Computed values

Au2Sn2Sb (gold tin antimonide) (#36), (010)-oriented surface, 6.3 Å thick film
functional: HSE
calculated band gap: 0.0 eV

K7TaAs4 (potassium tantalum arsenide) (#31), neutral potassium monovacancy (9-fold site), 24-atom host supercell
functional: BEEF-vdW
net spin moment of the cell: 0.999 μB
largest spin moment on one atom: 0.136 μB

K2Ag2ZrS4 (potassium silver zirconium sulfide) (#5), neutral sulfur monovacancy, 36-atom host supercell
functional: revPBE0
calculated widest gap near the Fermi level: 3.541 eV
calculated gap between filled and empty levels: 3.541 eV

Pt2GeSi2 (010) (#11), 7.2 Å thick film
functional: HSE
density of states within about 0.2 eV of the Fermi level: 0.419 states/eV per atom

GaAl2P3 (Cmc21)
functional: HSE
calculated band gap: 2.5 eV

hexagonal BiK3 (0001) (#194), 5.4 Å thick film
functional: r²SCAN
electron affinity: 1.7 eV

CsRbSn4Br10 (cesium rubidium tin bromide) (#97)
functional: SevenNet-0+D3(BJ) (machine-learned potential)
formation energy: -1.3 eV per atom

Bi4S5Se (C2/m), (010) surface, 6.1 Å film
functional: LDA
calculated band gap: 0.7 eV

InAl5Sb6 (indium aluminum antimonide) (#156), indium-site lead, 1/4 substitution
functional: LDA
calculated gap between filled and empty levels: 0.000 eV

intermetallic Mg4Pd2Ag3 (#164)
functional: GGA-PBEsol
remark: without LO-TO splitting
highest zone-center phonon frequency: 287 cm⁻¹

Sm2CN2O2 (P-3m1)
functional: TM
density of states within about 0.2 eV of the Fermi level: 0.786 states/eV per atom
spin polarisation near the Fermi level: 100 %
largest spin moment on one atom: 4.916 μB

Cs5AuBr4 (cesium gold bromide) (#139), (100)-oriented surface, 10.2 Å thick film
functional: r²SCAN
electron affinity: 1.4 eV